crystal & symmetry & case & functional & remark & result \\
\hline
TiNiSi2 & Pmn21 & (100) surface, 3.8 Å film & DFT (PBEsol) & - & electronic density of states near the Fermi level (within about 0.2 eV) 0.581 states/eV per atom \\
Ca$_3$Hg$_2$ & - & (100) slab, approximately 8 Å thick, with Tl on the outermost Hg sites & DFT (PBE) & - & electronic density of states near the Fermi level (within about 0.2 eV) 0.987 states/eV per atom \\
TiPdSi$_2$(100) slab & Pmn2$_1$, orthorhombic & 3.9 Å thick film & WC & - & electronic density of states near the Fermi level (within about 0.2 eV) 0.675 states/eV per atom \\
rock-salt LaSb(001) slab & - & 13.1 Å thick film & DFT (PBE) & doubtful & electronic density of states near the Fermi level (within about 0.2 eV) 0.104 states/eV per atom \\
β-NiAl & - & - & DFT (PBE) & - & electronic density of states near the Fermi level (within about 0.2 eV) 0.415 states/eV per atom; average Fermi velocity 6.976 10⁵ m/s \\
L12 PdCu$_3$(111) slab & - & 8.4 Å thick film & DFT (PBE) & doubtful & electronic density of states near the Fermi level (within about 0.2 eV) 0.334 states/eV per atom \\
YIrCoSi2 & I-4m2 & (100) surface, 4.0 Å film & DFT (PBE) & - & electronic density of states near the Fermi level (within about 0.2 eV) 0.781 states/eV per atom \\
Heusler FeCo$_2$Si & - & - & DFT (PBEsol) & doubtful & electronic density of states near the Fermi level (within about 0.2 eV) 0.873 states/eV per atom; spin polarisation near the Fermi level -57.20 % \\
InGaSb$_2$(010) slab & Cm, monoclinic & 5.7 Å thick film & DFT-LDA & doubtful & electronic density of states near the Fermi level (within about 0.2 eV) 0.403 states/eV per atom \\
PdAuSn8 & C222 & - & DFT (PBE) & doubtful & electronic density of states near the Fermi level (within about 0.2 eV) 0.449 states/eV per atom \\
HfTa$_2$C$_3$ & P-3m1, trigonal & - & DFT (PBEsol) & - & electronic density of states near the Fermi level (within about 0.2 eV) 0.272 states/eV per atom \\
PdPtAsI & R3m, rhombohedral & nanosheet, number of layers: 2 & PBE+D3(BJ) & - & electronic density of states near the Fermi level (within about 0.2 eV) 0.412 states/eV per atom \\
LaAu(010) slab & Cmcm, orthorhombic & 22.7 Å thick film & revPBE & - & electronic density of states near the Fermi level (within about 0.2 eV) 0.948 states/eV per atom \\
TaNbAsP(010) slab & Imm2, orthorhombic & 8.5 Å thick film & DFT (PBEsol) & - & electronic density of states near the Fermi level (within about 0.2 eV) 0.712 states/eV per atom \\
tistarite (Ti$_2$O$_3$) & - & (0001) slab, 7.0 Å thick film & r2SCAN meta-GGA & - & electronic density of states near the Fermi level (within about 0.2 eV) 1.251 states/eV per atom \\
Ti(0001) slab & P6/mmm, hexagonal & 9.3 Å thick film & DFT (PBEsol) & - & electronic density of states near the Fermi level (within about 0.2 eV) 1.081 states/eV per atom \\
NiSi2 & - & (111) film, about 9 Å thick, with V for the outermost Si & BLYP & - & electronic density of states near the Fermi level (within about 0.2 eV) 0.601 states/eV per atom; spin polarisation near the Fermi level 64.77 %; maximum local spin moment 1.134 Bohr magnetons \\
RuAl(001) slab & P2$_1$3, cubic & 9.5 Å thick film & DFT-LDA & - & electronic density of states near the Fermi level (within about 0.2 eV) 0.870 states/eV per atom \\
L12 ScPt$_3$(111) slab & - & 4.6 Å thick film & AM05 & - & electronic density of states near the Fermi level (within about 0.2 eV) 1.145 states/eV per atom \\
HfMoP$_2$(010) slab & Imm2, orthorhombic & 5.1 Å thick film & DFT (PBE) & - & electronic density of states near the Fermi level (within about 0.2 eV) 0.715 states/eV per atom \\
VSn$_2$SSe$_5$ & Cm, monoclinic & nanosheet, number of layers: 2 & PBE+D3(BJ) & - & electronic density of states near the Fermi level (within about 0.2 eV) 0.289 states/eV per atom \\
TiSnSe$_4$ & P2/m, monoclinic & nanosheet, number of layers: 1 & PBE+D3(BJ) & - & electronic density of states near the Fermi level (within about 0.2 eV) 0.212 states/eV per atom \\
Li2GaPTe & P4/mmm & (110) surface, 5.1 Å film & r2SCAN meta-GGA & - & electronic density of states near the Fermi level (within about 0.2 eV) 0.511 states/eV per atom \\
L12 Fe$_3$Pd(111) slab & Pm-3m, cubic & 8.6 Å thick film & DFT (PBEsol) & - & electronic density of states near the Fermi level (within about 0.2 eV) 1.225 states/eV per atom; spin polarisation near the Fermi level -77.96 %; maximum local spin moment 2.891 Bohr magnetons \\